First-principles data

single gas-phase pair of neutral Al and Ag atoms, lowest electronic state found, head-on collision, by centre-of-mass energy | scalar-relativistic LDA (remark: not checked against measurements) | minimum internuclear distance at a collision energy of 1 eV 1.742 angstrom | minimum internuclear distance at a collision energy of 3 eV 1.651 angstrom | minimum internuclear distance at a collision energy of 10 eV 1.469 angstrom | minimum internuclear distance at a collision energy of 30 eV 1.250 angstrom | minimum internuclear distance at a collision energy of 100 eV 0.997 angstrom | minimum internuclear distance at a collision energy of 300 eV 0.762 angstrom
cleavage of oxygen from surface-bound OSiO, with SiO and O both staying adsorbed, on NbSi2(10-12) terminated by silicon | r2SCAN+rVV10//rev-vdW-DF2 (remark: the same calculation in rev-vdW-DF2 missed its lab check; the surface itself rearranges; the barrier may be too low, as DFT didn't follow the whole path) | transition-state energy relative to the adsorbed reactant 0.74 eV
Al-doped polar orthorhombic HfO2 (Pca2₁) with Al on 12.5% of cation sites and charge-compensating vacancies on 3.12% of O sites, (111) film at 0% biaxial strain, one quasi-random Hf28Al4O62 cell, single domain, axis 1 the long one and 3 along the polarization as counted from fluorite | LDA (remark: not checked against measurements; a more distorted form of the stress-free polar phase is lower) | out-of-plane d33,f of a substrate-clamped film -2.23 pm/V
α-quartz SiO2 (space group P3221), C on O's site next to interstitial H, charge 0, spin 1/2, about C1 symmetry, nucleus: O with 2 Si at 1.61 to 1.62 Å, 2.85 Å from the atom with the most spin | HSE | Fermi contact hyperfine coupling a_iso of ¹⁷O -2.85 MHz | electron–nuclear dipolar coupling constant T for ¹⁷O (A∥ = A_iso + 2T) -3.53 MHz | ¹⁷O C_Q -5.19 MHz | asymmetry parameter η 0.25 | site spin magnetisation (Voronoi-cell integration) 0.020 electrons | net p-electron spin within the atom's projector augmented-wave sphere 0.015 electrons
reactant-complex minimum on the gas-phase potential energy surface for MoCl5 + cyclo[OSiH2OSiH2OSiH2OSiH2] → Mo(OSiH2OSiH2OSiH2OSiH2Cl)Cl4, doublet; second reactant: a molecular model of a siloxane ring of four Si; surface modeled: silica | r2SCAN-D4//ωB97X-D3(BJ) (remark: not checked against measurements) | relative enthalpy at 298 K (vs. separated reactants) -28.5 kJ/mol
Si-for-Sc substitution at the coincidence-type interphase boundary between (111)-oriented Al3Sc and (0001)-oriented Ti, one solute atom per 0.87 nm², matched at 1:4 surface cells, rotated by 0°, Ti strained by -1.6% and -1.6% | GGA-PBEsol (remark: not checked against measurements; an idealized interface, with no sites tried inside the Ti) | solute segregation energy to the energetically preferred site from a substitutional site in bulk Al3Sc (negative if bound) -1.84 eV
monoclinic zirconium oxide, substitutional Ta on the Zr site (Ta_Zr), in its lowest form at each charge | r²SCAN (remark: the supercell may bias an open shell's anisotropy; not checked against measurements) | lowest eigenvalue of the elastic dipole tensor in charge state 0 (positive for lattice expansion) -6.9 eV | median of the three elastic dipole tensor eigenvalues for the defect with charge 0 (positive when the crystal tends to expand) -3.6 eV | highest principal component of the elastic dipole tensor, P_max (charge state 0, positive for expansion of the host) -0.8 eV
In segregant at the Ti-terminated Cu(111)/TiN(111) coincidence interface, one solute atom per 0.66 nm², matched at 4:3 surface cells, rotated by 30°, TiN strained by -2.4% and -2.4% | r²SCAN (remark: not checked against measurements; an idealized interface, with no sites tried inside the TiN) | solute segregation energy to the lowest-energy site from a substitutional site in bulk Cu (negative if bound) -0.15 eV
aqueous [RuBr(H2O)5]²⁺, octahedral, doublet | ωB97M-V/SMD//B3LYP-D4 with no outer waters | HOMO energy -9.596 eV | orbital energy of the possibly diffuse LUMO -1.729 eV | implicit solvation energy -1002.6 kJ/mol | dipole moment (origin at the center of mass) 17.62 D
TiN(111), with a full layer of O in the places of the next N, after adsorbing 19.4 F per nm², removal of one surface atom as TiF3(g), 0.93 nm² cell | r2SCAN+rVV10 (remark: not checked against measurements; a rebuilt layer, which a real surface needn't reach; an upper bound) | energy cost of removal at the easiest site found, with any ligands abstracted from the surface 3.45 eV
zinc-blende GeSi, substitutional Sr on the Si site (Sr_Si) | DD-RSH-CAM (remark: a charge may not be stable; not converged with the cell's size) | transition level ε(-/2-) measured from the VBM 0.79 eV | transition level ε(-/2-) measured down from the CBM 0.21 eV
single gas-phase pair of neutral Fe and Co atoms, lowest electronic state found, the interaction energy over the bare nuclei's repulsion | scalar-relativistic r2SCAN (remark: not checked against measurements) | ratio of the interatomic potential to the unscreened nuclear Coulomb repulsion at 0.6 Å 0.0341 | ratio of the interatomic potential to the unscreened nuclear Coulomb repulsion at 0.7 Å 0.0216